Simulation summary

[DD-PBE0 on HSE06 geometries] polar orthorhombic HfO2 [Pca21], W incorporated on the Hf sublattice, charge -3, spin 1/2, about C1 symmetry (remark: the electron may be partly the host's own): sum of Hf atomic spin populations = -0.01 electrons, sum of O atomic spin populations = 0.18 electrons, sum of W atomic spin populations = 0.83 electrons